We ran r2SCAN on CsGaH4 in Imm2, orthorhombic and found that its formation energy from the elements is -0.25 eV/atom. We ran PBEsol on CrB-type yttrium monosilicide and found that its density ρ is 4.61 g cm⁻³ and its N(EF) is 0.53 per eV per atom. As measured, it has a density of 4.53 g/cm³ (X-ray). We ran r2SCAN on V14OsSb in C2/m and found that its calculated band gap Eg is 0.00 eV. We ran r2SCAN on CsLuO2 in P3_121, trigonal and found that its magnetic moment per atom is 0.00 μ_B/atom. When Sr(SCN)2 in C2/m is calculated with r²SCAN+rVV10, the formation energy from the elements is -0.54 eV/atom. When BaPd3Te2 in P321, trigonal is calculated with r²SCAN, from the optical spectrum, the plasma frequency of the Drude term is 2.82 eV. We ran HSE06, on the structure from r²SCAN on CaC4O4 (calcium squarate) in C2/m, monoclinic and found that its optical dielectric constant ε∞ calculated with HSE06 is 2.87. We ran r2SCAN on FeZrSe in F-43m, cubic and found that its density ρ is 7.68 g cm⁻³, its energy relative to competing phases is 573 meV/atom and its E_coh per atom is 4.76 eV/atom.